- Si (elemental silicon), defect pair of Fe in an interstitial position and substitutional Zn, charge-state-specific ground-state geometry: HSE06 P_min (q = 0), lowest principal value of the elastic dipole tensor P_ij (P > 0 for expansion) 3.3 eV, intermediate principal elastic dipole component, charge 0 (sign convention: positive = expansive) 4.3 eV, elastic dipole tensor, max. principal value (q = 0, > 0 for expansion) 7.7 eV
- rhombohedral perovskite lanthanum aluminum oxide, defect pair of a substitutional N impurity at the O site and a substitutional N impurity at the O site, charge-state-specific ground-state geometry: r2SCAN (remark: rough, as the host's stress is far from linear; depends on the cell's size; not checked against measurements) lowest eigenvalue of the elastic dipole tensor in charge state +4, with the Fermi level at the VBM (positive for lattice expansion) 20.1 eV, middle eigenvalue of the elastic dipole tensor, charge state +4, E_F at the valence band maximum (positive for lattice expansion) 23.4 eV, highest elastic dipole principal value for the defect with charge +4, Fermi level at the top of the valence band (expansion positive) 29.3 eV